chlorothionite (K$_2$Cu(SO$_4$)Cl$_2$) by r²SCAN → energy above hull 0.0 meV/atom, cohesive energy 3.93 eV/atom, density 2.66 g/cm³ [lab value: density 2.67 g/cm³ (chlorothionite, single crystal)]
tetragonal MgCu$_5$Ga$_2$ in P4/mmm, no. 123 by r²SCAN (remark: metallic, and in good metals electrons carry most of the heat) → bulk over shear modulus 2.81, longitudinal sound speed 4.78 km/s, transverse sound speed 2.35 km/s, mean sound speed 2.64 km/s, Debye temperature 335 K, minimum lattice thermal conductivity 0.96 W/(m K)